{"compound": "CoGe4Y2", "space_group": "Amm2", "method": "r2SCAN meta-GGA", "bulk modulus B0 [GPa]": 92}
{"compound": "Sr12Al14O32Te", "space_group": "I-4", "method": "r2SCAN meta-GGA", "bulk modulus B0 [GPa]": 94}
{"compound": "AlInPd2", "space_group": "P63/mmc", "method": "r2SCAN meta-GGA", "bulk modulus B0 [GPa]": 135}
{"compound": "GeNi12Sn2Zn9", "space_group": "P-3m1", "method": "r2SCAN meta-GGA", "bulk modulus B0 [GPa]": 165}
{"compound": "Al3CaLaO7", "space_group": "P21", "method": "r2SCAN meta-GGA", "bulk modulus B0 [GPa]": 119}
{"compound": "Ca8LaPt6", "space_group": "R-3", "method": "r2SCAN+rVV10", "bulk modulus B0 [GPa]": 61}
{"compound": "BaYHO2", "space_group": "P4/mmm", "method": "r2SCAN meta-GGA", "bulk modulus B0 [GPa]": 94}
{"compound": "B4BiIn3O12", "space_group": "R-3c", "method": "r2SCAN meta-GGA", "bulk modulus B0 [GPa]": 159}
{"compound": "CoZr2N2Se2", "space_group": "R-3m", "method": "r2SCAN meta-GGA", "bulk modulus B0 [GPa]": 132}
{"compound": "BaNa2O2", "space_group": "P-3m1", "method": "r2SCAN+rVV10", "bulk modulus B0 [GPa]": 65}
{"compound": "Pd2CuAg", "space_group": "P4/mmm", "method": "r2SCAN meta-GGA", "bulk modulus B0 [GPa]": 154}
{"compound": "Al4Si3O12", "space_group": "I-42d", "method": "r2SCAN meta-GGA", "bulk modulus B0 [GPa]": 213}
{"compound": "CuLaTe2", "space_group": "Pnma", "method": "r2SCAN+rVV10", "bulk modulus B0 [GPa]": 44}
{"compound": "Ca3Mn8NaO16", "space_group": "Pm", "method": "r2SCAN+U", "bulk modulus B0 [GPa]": 140}
{"compound": "NbO16Tl2V5", "space_group": "P21/m", "method": "r2SCAN meta-GGA", "bulk modulus B0 [GPa]": 24}
{"compound": "GePt4", "space_group": "Cmmm", "method": "r2SCAN meta-GGA", "bulk modulus B0 [GPa]": 221}
{"compound": "Be8Cu2PtZn", "space_group": "P-4m2", "method": "r2SCAN meta-GGA", "bulk modulus B0 [GPa]": 153}
{"compound": "Na3CuTa3NbO12", "space_group": "R3", "method": "r2SCAN meta-GGA", "bulk modulus B0 [GPa]": 157}
{"compound": "PrB6", "space_group": "Pm-3m", "method": "r2SCAN meta-GGA", "bulk modulus B0 [GPa]": 181}
{"compound": "Ag3CaLa", "space_group": "Cmcm", "method": "r2SCAN meta-GGA", "bulk modulus B0 [GPa]": 49}
{"compound": "Ag4NaS10Tl5", "space_group": "I-4", "method": "r2SCAN+rVV10", "bulk modulus B0 [GPa]": 52}
{"compound": "C28GeHf35Sb10Sn3Tl", "space_group": "P3", "method": "r2SCAN meta-GGA", "bulk modulus B0 [GPa]": 76}
{"compound": "NdCuGe", "space_group": "I41md", "method": "r2SCAN meta-GGA", "bulk modulus B0 [GPa]": 91}
{"compound": "Y7Cu16MoO32", "space_group": "C2", "method": "r2SCAN+U", "bulk modulus B0 [GPa]": 181}
{"compound": "AlB5Mn4", "space_group": "Cmcm", "method": "r2SCAN meta-GGA", "bulk modulus B0 [GPa]": 156}
{"compound": "Ca2CsHfNb2O10Rb", "space_group": "Pmc21", "method": "r2SCAN meta-GGA", "bulk modulus B0 [GPa]": 69}
{"compound": "Cl2Cs2O3PtTe", "space_group": "P-1", "method": "r2SCAN+rVV10", "bulk modulus B0 [GPa]": 22}
{"compound": "Li3CoSn2O8", "space_group": "P-1", "method": "r2SCAN meta-GGA", "bulk modulus B0 [GPa]": 90}
{"compound": "Ca2MnMo7NaO32Sr5", "space_group": "P2", "method": "r2SCAN+rVV10", "bulk modulus B0 [GPa]": 73}
{"compound": "LiCa3SiS3", "space_group": "I-43m", "method": "r2SCAN meta-GGA", "bulk modulus B0 [GPa]": 51}
{"compound": "BaF5La", "space_group": "C2/c", "method": "r2SCAN+U", "bulk modulus B0 [GPa]": 65}
{"compound": "RhBi2", "space_group": "P21/c", "method": "r2SCAN meta-GGA", "bulk modulus B0 [GPa]": 92}